Simulation summary

When V4AuCuC2 [P-6m2] is calculated with DFT (r2SCAN), the phonon contribution to the basal-plane electrical resistivity at 300 K is 39.76 μΩ-cm, the c-axis electron-phonon resistivity at 300 K is 28.83 μΩ-cm, the electron-phonon mass enhancement parameter λ is 0.575 and the electronic MFP λe (T = 300 K) is 3.532 nm. When YNi2Zn4 [I4/mmm] is calculated with DFT (r2SCAN), the phonon contribution to the basal-plane electrical resistivity at 300 K is 13.60 μΩ-cm, the c-axis electron-phonon resistivity at 300 K is 21.69 μΩ-cm, the electron-phonon mass enhancement parameter λ is 0.254 and the electronic MFP λe (T = 300 K) is 8.957 nm.